First-principles data

| compound | system | functional | result |
|---|---|---|---|
| otherwise H-terminated Si(111) | reaction SiHCl3(g) → SiCl3* + H* (dissociative adsorption) at two neighbouring top atoms (bare Si and bare Si), 1.15 nm² cell | r²SCAN+rVV10 | zero-point vibrational contribution to the activation energy out of the adsorbed precursor state -0.07 eV; ZPE correction to the transition state energy, referenced to the separated reactants -0.07 eV; ZPE correction to the adsorption energy of the unreacted adsorbed state 0.00 eV; zero-point vibrational energy (ZPVE) correction to the reaction energy of the product relative to the separated reactants 0.01 eV |
| α-cristobalite SiO2(101) terminated by 4.9 non-geminal single silanol groups per nm² | reaction O-Hf(NEtMe)3* + N2H4 → O-Hf(NEtMe)2(NHNH2)* + HNEtMe (co-reactant's ligand exchange; following O-H* + Hf(NEtMe)4 → O-Hf(NEtMe)3* + HNEtMe; the grafted Hf is bonded to one O and one OH of the surface), 1.63 nm² cell | r²SCAN+rVV10 | zero-point vibrational contribution to the activation energy out of the adsorbed precursor state -0.11 eV; ZPE correction to the transition state energy, referenced to the separated reactants -0.01 eV; ZPE correction to the adsorption energy of the unreacted adsorbed state 0.10 eV |